Relaxed structures from a DFT study of P on Pt's site in Pt (Fm-3m)

They can include metastable forms and reference structures, such as a clean host or a free molecule. Learned potentials proposed many of the starting structures, and made any amorphous part.

A periodic cell (PPt107, net moment 20.3 μB), relaxed in r2SCAN:
108
Lattice="0 0 11.821 11.821 0 0 0 11.821 0" pbc="T T T"
P 7.881 0.671 0
Pt 1.97 1.964 0
Pt 5.905 1.983 0
Pt 9.856 1.983 0
Pt 0.017 3.957 0
Pt 3.923 3.957 0
Pt 7.881 4.014 0
Pt 1.97 5.927 0
Pt 5.893 5.924 0
Pt 9.868 5.924 0
Pt 0.019 7.867 0
Pt 3.921 7.867 0
Pt 7.881 7.87 0
Pt 1.97 9.836 0
Pt 5.935 9.838 0
Pt 9.826 9.838 0
Pt 3.944 11.803 0
Pt 11.817 11.803 0
Pt 7.881 9.838 1.945
Pt 5.956 11.791 1.925
Pt 9.806 11.791 1.925
Pt 3.948 1.957 1.963
Pt 7.881 1.983 1.976
Pt 11.813 1.957 1.963
Pt 1.97 3.933 1.972
Pt 5.904 3.955 1.976
Pt 9.857 3.955 1.976
Pt 0.008 5.913 1.982
Pt 3.932 5.913 1.982
Pt 7.881 5.924 1.988
Pt 1.97 7.89 1.986
Pt 5.91 7.883 1.97
Pt 9.851 7.883 1.97
Pt 3.954 9.855 1.961
Pt 11.808 9.855 1.961
Pt 1.97 11.814 1.967
Pt -0.001 0 3.939
Pt 3.941 0 3.939
Pt 1.97 1.963 3.936
Pt 5.917 1.957 3.933
Pt 9.844 1.957 3.933
Pt 0 3.927 3.94
Pt 3.94 3.927 3.94
Pt 1.97 5.908 3.947
Pt 5.898 5.913 3.948
Pt 9.863 5.913 3.948
Pt 0.001 7.892 3.941
Pt 3.939 7.892 3.941
Pt 1.97 9.859 3.936
Pt 5.919 9.855 3.927
Pt 9.842 9.855 3.927
Pt 7.881 11.803 3.937
Pt 7.881 3.957 3.958
Pt 7.881 7.867 3.96
Pt 3.945 1.963 5.91
Pt 7.881 1.964 5.91
Pt 11.817 1.963 5.91
Pt 1.97 3.929 5.91
Pt 5.908 3.933 5.91
Pt 9.853 3.933 5.91
Pt 0.007 5.908 5.91
Pt 3.934 5.908 5.91
Pt 7.881 5.927 5.91
Pt 1.97 7.893 5.91
Pt 5.895 7.89 5.91
Pt 9.867 7.89 5.91
Pt 7.881 9.836 5.91
Pt 3.945 9.859 5.91
Pt 11.816 9.859 5.91
Pt 1.97 11.819 5.91
Pt 5.914 11.814 5.91
Pt 9.848 11.814 5.91
Pt -0.001 0 7.882
Pt 3.941 0 7.882
Pt 1.97 1.963 7.885
Pt 5.917 1.957 7.888
Pt 9.844 1.957 7.888
Pt 0 3.927 7.881
Pt 3.94 3.927 7.881
Pt 7.881 3.957 7.863
Pt 1.97 5.908 7.874
Pt 5.898 5.913 7.873
Pt 9.863 5.913 7.873
Pt 0.001 7.892 7.88
Pt 3.939 7.892 7.88
Pt 7.881 7.867 7.861
Pt 1.97 9.859 7.885
Pt 5.919 9.855 7.894
Pt 9.842 9.855 7.894
Pt 7.881 11.803 7.884
Pt 7.881 1.983 9.845
Pt 1.97 3.933 9.849
Pt 5.904 3.955 9.845
Pt 9.857 3.955 9.845
Pt 0.008 5.913 9.839
Pt 3.932 5.913 9.839
Pt 7.881 5.924 9.833
Pt 1.97 7.89 9.835
Pt 3.948 1.957 9.858
Pt 11.813 1.957 9.858
Pt 5.91 7.883 9.851
Pt 9.851 7.883 9.851
Pt 7.881 9.838 9.876
Pt 3.954 9.855 9.86
Pt 11.808 9.855 9.86
Pt 1.97 11.814 9.854
Pt 5.956 11.791 9.896
Pt 9.806 11.791 9.896
